At the r2SCAN, harmonic level, W2Mg3TeO12 (P2/c, #13) (element: Te) shows a r2SCAN rms vibrational amplitude of Te per Cartesian direction at 298 K of 0.054 Å.
At the r2SCAN, harmonic level, Ta3AsTe3 (P63/m) (element: Te) shows a r2SCAN rms vibrational amplitude of Te per Cartesian direction at 298 K of 0.076 Å.